First-principles data

PBEsol predicts that tetragonal Ca3ZnN2O in P4/mmm, No. 123 has a harmonic average of the effective mass of holes over crystal directions of 0.649 m_0, a VRH shear modulus G of 55.04 GPa, an E_Hill of 138.3 GPa, an elastic stiffness coefficient c11 of 172.1 GPa and an elastic stiffness coefficient c12 of 41.44 GPa.
MACE-MPA-0 (machine-learned potential) gives tetragonal Ba2RuSnO6 in P4/mmm, No. 123 a wavenumber of the lowest-lying optical phonon at the Brillouin zone centre (negative if imaginary) of 83.59 cm-1.
HSE06 gives orthorhombic ZrPd2Au in Fmmm, No. 69 a volume of 17 Å³/atom.
optB88-vdW predicts that rhombohedral Ga2NP in R3m, No. 160 (ε_[1-100] = +1%, uniaxial) has a DOS within ~0.2 eV of EF of 0.078 states/eV per atom.
PBEsol gives MgIn2SiN4 in I-42m an εs of 11.
HSE12s predicts that tetragonal Ti4MoCu3 in P4/mmm, No. 123 (lattice parameters set to Ti4MoRu3 values) has a calculated band gap of 0.0 eV.
r²SCAN gives monoclinic Ge4Se3S in Cm, No. 8 a calculated smallest valence-to-conduction band gap at the same k-point of 1.506 eV.
OFR2 predicts that rhombohedral Pt4Pd in R-3m, No. 166 has a formation energy from the elements of 0.0 eV/atom.
HSE06 predicts that trigonal MgBi2O6 in P-31m, No. 162 has a crystal density of 7.745 g/cm³, a mean NN distance of 2.104 angstrom, a length of lattice vector a of 5.411 angstrom, a lattice parameter c of 4.551 angstrom and a Bi-site bond length averaged over the 6 nearest neighbours of 2.093 angstrom.
HSE06 predicts that trigonal Rh3Ag2Sb in P-3m1, No. 164 (+2.4% (0001) biaxial strain, out-of-plane dimension fixed) has a DOS within ~0.2 eV of EF of 0.601 states/eV per atom, a strain-induced change in total energy of 21.36 meV per atom and a ⟨σ∥⟩ (tension positive) of 8.440 GPa.
PBEsol+DMFT predicts that triclinic CuV2O6 in P-1, No. 2 has a largest local d moment surviving at long times in the paramagnet of 0.803 μ_B and a maximum equal-time d-shell moment of 0.933 μ_B.
CAM-B3LYP predicts that Sn2PtS5Se in P3m1 has a calculated band gap of 4.0 eV.
r²SCAN gives LaLu3N2Se2F2 in Cm (+1% biaxial strain in the (010) plane) a length of lattice vector a of 13.39 angstrom, a lattice parameter b of 3.785 angstrom, a lattice parameter c of 9.648 angstrom, a crystal density of 7.688 g/cm³, a mean NN distance of 2.380 angstrom and a shortest N–X distance (X in the first shell) of 2.172 angstrom.
r²SCAN gives rhombohedral BaLa2Ni in R3m, No. 160 a crystal density of 5.118 g/cm³, a mean NN distance of 3.175 angstrom, a length of lattice vector a of 4.190 angstrom, a lattice parameter c of 30.33 angstrom and a Ni-site bond length averaged over the 6 nearest neighbours of 2.839 angstrom.
HSE06 gives trigonal MgPd3Co2 in P-3m1, No. 164 a formation energy from the elements of -0.5 eV/atom.
WC predicts that hexagonal W2V3C5 in P-6m2, No. 187 has a DOS within ~0.2 eV of EF of 0.717 states/eV per atom.